DFT results

gaseous SbH2(NHtBu)⁻ (doublet, anion of: (tert-butylamido)dihydridoantimony) was studied in ωB97X-D3(BJ) (remark: the ion is at best metastable), where its shortest Sb-H distance (center to ligand) equals 1.713 Å, its longest Sb-H distance (center to ligand) equals 1.814 Å, its Sb-N distance equals 2.330 Å, its H-Sb-H angle equals 85 degrees, its smallest H-Sb-N angle equals 84 degrees and its largest H-Sb-N angle equals 139 degrees.